DFT results

amorphous InGaZnO₄ quenched at 270 K/ps, Ga atom (bonded to 4 O; to 5 O without the defect; 2.14 Å from the defect) at an O vacancy (charge 0; the missing O was bonded to 1 In and 2 Ga; nearest metals Ga at 1.7 Å, In at 2.0 Å, Ga at 2.1 Å, Ga at 3.0 Å and Zn at 3.3 Å) by LAK on r²SCAN geometries (remark: such values missed their lab check; a learned potential made the glass) -> ⁷¹Ga C_Q 37.2 MHz